Computed values

At the ωB97M-V//ωB97X-D3(BJ) level, fragmentation of a free FeH molecule into Fe⁺ + H⁻ by inelastic electron scattering (remark: not checked against measurements; unsure, as CCSD(T) disagrees; a ground state's spin is unsure) shows a thermochemical threshold energy at 0 K of 9.37 eV.

According to PBEsol, Al self-diffusion along the Σ11 (113)[1-10] symmetric tilt grain boundary in fcc Al (remark: the same calculation in r2SCAN missed its lab check) has a formation energy of the Al vacancy of 0.70 eV and a formation energy of the Al self-interstitial of 1.71 eV.

According to r2SCAN on r2SCAN+rVV10 geometries, intact adsorbed MeOH on uncovered (111) face of iridium (surface coverage 0.98 nm⁻²) has a work function with the adsorbate of 4.67 eV.

According to HISS, the Cl_O defect in a-In-Ga-Zn-O with a cation ratio of In:Ga:Zn = 4:2:3 (Fermi level at the CB minimum, reservoirs ½Cl2 and ½O2) (remark: a learned potential made the glass; not checked against measurements; some of its traps are shallow in r2SCAN, and may ionise in a larger cell) has a standard deviation over sites of the formation energy (charge -1) of 0.61 eV.

According to r2SCAN+rVV10, the band of the S-H stretch of SH bonded to Ge (one mode per cell) at the reacting site after the step H2S(g) → SH* + H* (at two bonded surface atoms (bare Ge and bare Ge)) on otherwise H-saturated Ge(110) surface (1.4 nm² supercell) (remark: the product may have lower forms) has a mean length of the stretching bonds of 1.344 Å and a Cartesian force constant between the bond's two atoms (along the bond) of 25.1 eV/Å².

At the r2SCAN+rVV10 level, the reaction H* + H* → H2(g) (recombinative desorption) at the two atoms of one dimer (Si-H and Si-H) on H-covered Si(001)-2×1, with one Ga atom in the nearest like top site that isn't bonded to the site (no H on Ga, 2.36 nm² cell) shows a H-H distance at the transition state (a bond that the reaction forms) of 0.96 Å, a Si-H distance at the transition state (a bond that the reaction breaks, shorter of two) of 1.69 Å, a Si-H distance at the transition state (a bond that the reaction breaks, longer of two) of 2.10 Å and a lower bound on the transition state's imaginary frequency of 849 cm-1.

According to r2SCAN + transition-state theory with a kT/h prefactor, near-interface regular oxygen atom, a-HfO2 on a-InGaZn4O7 (0.1 Å into the amorphous InGaZn4O7 from interface 2, total charge +1, reaction: O-H → H on another O, sought towards the channel's middle) (remark: one path at one site in one model; not checked against measurements) has a log10 of the zero-point-corrected forward rate per second (at 125 °C) of 7.6, a log10 of the zero-point-corrected forward rate per second (at 400 °C) of 10.0, a log10 of the zero-point-corrected reverse rate per second (at 125 °C) of 7.7 and a log10 of the zero-point-corrected reverse rate per second (at 400 °C) of 10.0.

At the PBEsol (partly with r2SCAN force constants) + T-matrix and Boltzmann transport level, the Ru_Si defect in Si (silicon) (1 × 10²⁰ neutral defects per cubic centimeter) (remark: the same calculation in r2SCAN missed its lab check; from a small supercell, whose images affect the defect strongly) shows a lattice thermal conductivity at 300 K (with only the defect's mass change) of 71.5 W/(m K) and a lattice thermal conductivity at 300 K (with only the defect's force-constant change) of 102 W/(m K).

At the ωB97M-V//ωB97X-D3(BJ) level, the gas-phase ion-pair formation e⁻ + InEt2 → InEt⁺ + C2H5⁻ + e⁻ (remark: not checked against measurements) shows a thermochemical threshold energy at 0 K of 8.13 eV.

According to ωB97M-V/SMD//B3LYP-D4 with no outer waters, the aqueous conversion of [Al(NO3)(OH)(H2O)4]⁺ (octahedral, singlet, ligand bound by 1 O) to [Al(NO3)(OH)(H2O)3]⁺ (octahedral, singlet, ligand bound by 2 O) (balanced by liquid water; ligand, in any protonation state: nitrate) (remark: not checked against measurements) has a standard Gibbs energy change at 25 °C of 8.2 kJ/mol.

At the r²SCAN level, TaAl3 (tantalum trialuminide) (I4/mmm, no. 139) (D022 structure, in tension along [110], other stresses relaxed) shows a shortest Ta-Al distance (among the unstrained crystal's neighbours, at the highest stress) of 2.68 Å, a longest Ta-Al distance (among the unstrained crystal's neighbours, at the highest stress) of 3.18 Å, a shortest Al-Al distance (among the unstrained crystal's neighbours, at the highest stress) of 2.68 Å and a longest Al-Al distance (among the unstrained crystal's neighbours, at the highest stress) of 3.18 Å.

According to DD-PBE0, interstitial O in a non-crystalline In-Ga-Zn mixed oxide (In:Ga:Zn = 4:1:1 by moles of metal) (at a site where it rests at charge 0 as a peroxide ion, with O bonded to In at 2.16 Å, In at 2.18 Å, and O bonded to Zn at 2.07 Å, In at 2.32 Å, In at 2.40 Å, Fermi level at the conduction band minimum, against ½O2) (remark: a learned potential made the glass; not checked against measurements, and a related check on crystals missed; a single hole may be bound too weakly; one site in one model) has a formation energy (charge -1) of -0.11 eV.

According to r²SCAN, Va_N-mediated O_N diffusion in β-silicon nitride (P63/m, no. 176) (path: the lowest for long-range travel along one line, charge +2) (remark: a rival form or path lies close; the pair may not be bound; not checked against measurements) has a lowest principal value of the saddle's elastic dipole less the ground state's orientation average (positive if it expands the crystal) of -6.3 eV, a middle principal value of the saddle's elastic dipole less the ground state's orientation average (positive if it expands the crystal) of 3.1 eV and a highest principal value of the saddle's elastic dipole less the ground state's orientation average (positive if it expands the crystal) of 18.7 eV.

At the ωB97M-V//r2SCAN+rVV10 level, the ligand transfer O* + Htfac → O-H* + tfac* (tfac = trifluoroacetylacetonate), which hands tfac to a top Zn atom (originally bonded to 3 O) on wurtzite-type ZnO(10-10), clean surface (surface unit cell of 1.34 nm²) (remark: not checked against measurements) shows an adsorption energy before reaction (negative if bound) of -1.43 eV, a reaction energy (from the separated reactants to the product) of -2.19 eV and a reaction energy (from the separated reactants to the product, in the surface's lowest form found) of -2.60 eV.

According to r2SCAN on r2SCAN+rVV10 geometries, a Ru atom (in O4Ru; bonded to 4 O) of reacted RuO4 (turned into CH3O4Ru (with CH3 from the slab, on Si)) on amorphous SiO2 with 2.1 OSiMe3 and 2.1 OH per nm² (surface coverage 0.69 nm⁻²) (remark: one small patch, and a learned potential made the glass; the surface is metastable, as it has a lower form; other products may be lower) has a Bader charge of Ru (ground state) of 1.91 e.

According to ωB97M-V//ωB97X-D3(BJ), the gas-phase ion-pair formation e⁻ + SnMe → Sn⁺ + CH3⁻ + e⁻ (remark: not checked against measurements) has a thermochemical threshold energy at 0 K of 9.25 eV.